DFT results

Within r2SCAN meta-GGA, the Ru adatom on CsCl-structured RuAl(111) with Al termination (ideal cut, lowest-energy termination) (remark: not checked against measurements; uses lower magnetic states in which it wasn't relaxed; this ideal face wouldn't be stable in equilibrium) is found to have a harmonic TST rate prefactor ν_0 of 3.8 THz and a magnitude of the imaginary barrier frequency of 2.0 THz. Within r2SCAN meta-GGA, the rhodium monovacancy on the mixed rhodium–silicon termination of MnP-type RhSi(010) (ideal cut) (remark: not checked against measurements) is found to have a ν_0 along [100] from the Vineyard formula of 380 THz and an imaginary frequency at the top of the migration barrier along [100], given as a positive number of 3.0 THz. the Al adatom on Al/Ni-terminated D513 Ni2Al3(01-11) (ideal cut, lowest-energy termination) was studied in r2SCAN meta-GGA (remark: not checked against measurements; this ideal face wouldn't be stable in equilibrium), where its ν_0 along [100] from the Vineyard formula equals 4.3 THz and its imaginary frequency at the top of the migration barrier along [100], given as a positive number equals 3.4 THz. Within r2SCAN meta-GGA, Si_ad on Si-terminated RuSi(210) (CsCl type) (ideal cut, lowest-energy termination) (remark: not checked against measurements; this ideal face wouldn't be stable in equilibrium) is found to have a ν_0 along [001] from the Vineyard formula of 11 THz and an imaginary frequency at the top of the migration barrier along [001], given as a positive number of 4.4 THz.